GFN1-xTB (tight binding) run on anatase (titanium dioxide), -3% isotropic strain within the (001) plane finished: strain energy per atom = 12.71 meV/atom, half-trace of the in-plane stress tensor (compression negative) = -6.572 GPa
PBE+D3(BJ) run on NbSnS4 (P2/m, no. 10) finished: DOS within ~0.2 eV of E_F = 0.446 states/eV per atom